Simulation summary

| formula | symmetry | case | functional | remark | surface energy [J/m2] |
|---|---|---|---|---|---|
| GaAl3AsSb3 | No. 156 | (11-20)-oriented surface, 8.5 Å film | DFT (LDA) | doubtful: it includes the strain energy of another functional's geometry | 0.6 |